The etch step *RuF3 + *F → RuF4(g) (the Ru is an adatom, and takes F from the terrace) on Ru(0001) with 4.0×10¹⁴ cm⁻² F adsorbed on the terrace (1.01 nm² slab cell) was studied in r²SCAN+rVV10 (remark: a structure isn't fully relaxed), where its interatomic Ru-F distance in the activated complex (bond made by the reaction) equals 2.12 angstrom, its Ru–F separation at the saddle point (shortest of 3 bonds broken in the reaction) equals 3.04 angstrom, its Ru–F separation at the saddle point (longest of 3 bonds broken in the reaction) equals 4.63 angstrom and its minimum possible magnitude of the TS imaginary frequency equals 90 cm-1.